Computed values

Calculations on SrIrZnSn (space group R3m) with MACE-MPA-0 (machine-learned potential) yield an elastic modulus C44 of 21.25 GPa, a ν (Hill average) of 0.319, a longitudinal wave velocity of the polycrystalline aggregate of 3.368 km s⁻¹, a transverse wave speed cT in a polycrystalline solid of 1.736 km s⁻¹ and a Debye temperature ΘD from the average sound velocity of 198.4 K.
Calculations on Fe2Pt5Ni3 (space group P4/mmm) with EAM (force field) yield an elastic modulus C44 of 87.85 GPa, a ν (Hill average) of 0.381, a longitudinal wave velocity of the polycrystalline aggregate of 4.156 km s⁻¹, a transverse wave speed cT in a polycrystalline solid of 1.824 km s⁻¹ and a Debye temperature ΘD from the average sound velocity of 262.9 K.
With DFT (r2SCAN), we obtain for CaHfN2 (space group R-3m) an elastic modulus C44 of 124.7 GPa, a ν (Hill average) of 0.193, a longitudinal wave velocity of the polycrystalline aggregate of 6.893 km s⁻¹, a transverse wave speed cT in a polycrystalline solid of 4.253 km s⁻¹ and a Debye temperature ΘD from the average sound velocity of 594.5 K.
Calculations on TaNbC (space group P3m1) with PET-OMAD-S (machine-learned potential) yield an elastic modulus C44 of 67.01 GPa and a ν (Hill average) of 0.313.
Calculations on Sc2InN3 (space group I4/mmm) with DFT (r2SCAN) yield an elastic modulus C44 of 150.0 GPa, a ν (Hill average) of 0.224, a longitudinal wave velocity of the polycrystalline aggregate of 8.165 km s⁻¹, a transverse wave speed cT in a polycrystalline solid of 4.872 km s⁻¹ and a Debye temperature ΘD from the average sound velocity of 704.7 K.
Calculations on ZrNbN (space group P4/nmm) with SevenNet-0 (machine-learned potential) yield an elastic modulus C44 of 28.74 GPa, a ν (Hill average) of 0.377, a longitudinal wave velocity of the polycrystalline aggregate of 5.164 km s⁻¹, a transverse wave speed cT in a polycrystalline solid of 2.296 km s⁻¹ and a Debye temperature ΘD from the average sound velocity of 317.5 K.
Calculations on Zn5SeTe4 (space group I-4m2) with PET-MAD-S 1.6 (machine-learned potential) yield an elastic modulus C44 of 33.35 GPa, a ν (Hill average) of 0.284, a longitudinal wave velocity of the polycrystalline aggregate of 3.840 km s⁻¹, a transverse wave speed cT in a polycrystalline solid of 2.109 km s⁻¹ and a Debye temperature ΘD from the average sound velocity of 232.4 K.
With PET-OMat-S (machine-learned potential), we obtain for Ru2Co4Cu (space group P3m1) an elastic modulus C44 of 79.49 GPa and a ν (Hill average) of 0.288.